| Compound | Case | Theory | Remark | Quadrupole coupling C_Q of ¹⁷O [MHz] |
|---|---|---|---|---|
| amorphous phase of InGaZnO4 (270 K/ps quench) | O atom (bonded to 1 Ga and 2 Zn at 1.84 to 1.92 Å), pristine structure from quench run 2 | r²SCAN with semicore states | such values missed their lab check; a learned potential made the glass | 4.94 |